Calculated properties

| Crystal | Theory | Shortest N–Si bond length between adsorbate and surface [Å] | Shortest N–Zr bond length between adsorbate and surface [Å] | Longest intra-adsorbate C-H bond length [Å] | Internal C-N bond length of the adsorbate [Å] |
|---|---|---|---|---|---|
| N(CH3)2 adsorbed on Si-terminated ZrSi2(021) (axes c < a < b) | rev-vdW-DF2 | 1.85 | 2.42 | 1.11 | 1.48 |